First-principles data

Compound & Symmetry & Case & experiment & Theory & Remark & Result \\
\hline
ZnCd3Te4 & I-42m & - & - & r²SCAN & doubtful & lattice thermal conductivity perpendicular to the c axis at 300 K 4.935 W m-1 K-1 \\
In2PAs & R-3m & - & - & r²SCAN & doubtful: two programs disagree under PBEsol & lattice thermal conductivity perpendicular to the c axis at 300 K 17.48 W m-1 K-1 \\
Ga2PBi & P-4m2 & - & - & r²SCAN & doubtful: two programs disagree under PBEsol & lattice thermal conductivity perpendicular to the c axis at 300 K 13.83 W m-1 K-1 \\
Ag2InBSe4 & I-4 & - & - & PBEsol & doubtful & lattice thermal conductivity perpendicular to the c axis at 300 K 0.776 W m-1 K-1 \\
Ga3PO7 & R3m & - & - & PBEsol & doubtful & lattice thermal conductivity perpendicular to the c axis at 300 K 6.686 W m-1 K-1; average lattice thermal conductivity of the isotopically pure crystal at 300 K 6.647 W m-1 K-1 \\
Sn2GeSTe2 & P3m1 & at 2 GPa & - & r²SCAN & doubtful & lattice thermal conductivity perpendicular to the c axis at 300 K 1.099 W m-1 K-1 \\
silver indium telluride & P-4m2 & - & AgInTe2 (chalcopyrite, I-42d): thermal conductivity = 1.55 W/(m K), thermal conductivity = 0.015 W/(cm K) & PBEsol & doubtful: two programs disagree under PBEsol & lattice thermal conductivity perpendicular to the c axis at 300 K 3.090 W m-1 K-1; c-axis phonon thermal conductivity κph at T = 300 K 2.821 W m-1 K-1 \\